First-principles data

The initial uptake of isopropoxodimethylaluminium after the inhibitor aniline (100 Pa; a full layer wherever it stays) on clean Ru(0001) surface versus an a-Al2O3 surface with 7.2 OH groups per nm² (precursor pressure of 10 Pa) was studied in transition-state theory on rev-vdW-DF2//r2SCAN+rVV10 (no better than guessing on published processes) (remark: this method missed its lab check on sticking probabilities; first steps on ideal surfaces, not a film's selectivity; one patch of a glass that a learned potential made; the limits are for a further step that takes 1 s or no time; the slab has a lower form; this approach missed its lab check on selectivity; uptake on Ru(0001) may be too high), where its lower bound on the base-10 logarithm of the uptake rate on Ru(0001) relative to Al2O3 at 150 °C equals -5.1, its lower bound on the base-10 logarithm of the uptake rate on Ru(0001) relative to Al2O3 at 250 °C equals -7.9, its lower bound on the base-10 logarithm of the uptake rate on Ru(0001) relative to Al2O3 at 350 °C equals -9.8, its maximum log10 ratio of uptake rates, Ru(0001) over Al2O3, at 150 °C (upper bound) equals 0.0, its maximum log10 ratio of uptake rates, Ru(0001) over Al2O3, at 250 °C (upper bound) equals 0.0 and its maximum log10 ratio of uptake rates, Ru(0001) over Al2O3, at 350 °C (upper bound) equals 0.0.

The C_Si-C_Si complex in α-quartz SiO2 (charge +1, spin 1/2, about C1 symmetry, nucleus: O with 2 Si at 1.61 Å, 2.61 Å from the atom with the most spin) was studied in DFT-HSE06, where its local p-channel spin population (PAW-sphere projection) equals 0.031 electrons.

Within optB86b-vdW, a 5-layer stack of WSe2 in AbA BcB CaC AbA CaC stacking (site order: bottom to top, uppercase = anion) (remark: not checked against measurements) is found to have a Δz between the facing atomic planes of layers 1 and 2 (bottom layer = 1) of 3.197 Å, a Δz between the facing atomic planes of layers 2 and 3 (bottom layer = 1) of 3.196 Å, a Δz between the facing atomic planes of layers 3 and 4 (bottom layer = 1) of 3.196 Å and a Δz between the facing atomic planes of layers 4 and 5 (bottom layer = 1) of 3.197 Å.

Within LC-ωPBE-D3(BJ)/SMD//B3LYP-D4, the aqueous-phase reaction between H2O2 and SiF(OH)(SiH3)2 forming H2O and SiF(OH)(SiH3)(OSiH3) (pure water as a continuum only, non-dissociated solutes at 1 mol/L) (remark: checked against only a few measurements) is found to have a reaction Gibbs energy ΔrG at 25 °C of -535.6 kJ/mol.

Within PW6B95-D3(BJ)//ωB97X-D3(BJ), the gas-phase formation of IrHF5 and BH2F from IrF6 and BH3 via ligand exchange (remark: not checked against measurements; strong spin-orbit coupling is left out) is found to have a H(products) − H(reactants) at 298 K of -164.6 kJ/mol.

the gas-phase reaction W(NEt2)5 → W(NHEt)(NEt2)4 + C2H4 was studied in PBE0-D3(BJ) (remark: not checked against measurements), where its one-step enthalpy of the transition state relative to the reactants at 298 K equals 263.1 kJ/mol and its one-step activation entropy at 298 K and 1 bar equals 5 J/(mol K).

gaseous SeO2F (name: fluorodioxoselenium) was studied in ωB97M-V//ωB97X-D3(BJ) (remark: spin-contaminated), where its energy of the optimised, rearranged cation relative to the vertically ionised molecule equals -1.32 eV.

Within LAK on r2SCAN geometries, a Ga atom (neighbours O at 1.82, 1.84 and 1.90 Å; nearest metal In at 3.11 Å; 1.85 Å from the defect) with the most spin in its sphere at an O vacancy (charge +1; the missing O was bonded to 2 In and 1 Ga; nearest metals Ga at 1.9 Å, In at 2.1 Å, In at 3.0 Å, Ga at 3.7 Å and Ga at 3.7 Å) in a-InGaZnO4 (remark: not checked against measurements; a learned potential made the glass; it may ionize in a larger cell; the isotropic part lacks core polarization; this form is never the stable one in HSE06) is found to have an isotropic hyperfine parameter for ⁶⁹Ga of 2053 MHz, a smallest-magnitude principal value of the ⁶⁹Ga hyperfine tensor of 1991 MHz, a ⁶⁹Ga HFC tensor principal value of intermediate magnitude of 1992 MHz and a largest-magnitude ⁶⁹Ga A-tensor principal component of 2176 MHz.